At the HSEsol level, orthorhombic Pb3ZrTi2O9 [Pmm2, orthorhombic] shows a calculated smallest direct gap of 3.546 eV.
At the SCAN level, CoPd [Pmm2] (spins ferromagnetic) shows a magnetization M of 1.13 Bohr magnetons per atom. Measurements on CoPd (Fm-3m) find a saturation moment per atom of 1.16 μB (extrapolated to 0 K and infinite field, magnetic induction).